{"compound": "Co2YGe2", "space_group": "No. 139", "method": "r2SCAN meta-GGA", "crystallographic density Dx [g cm⁻³]": 7.40, "energy relative to competing phases [meV per atom]": -67, "cohesive energy [eV/atom]": 4.82, "D(EF) [per eV per atom]": 0.49}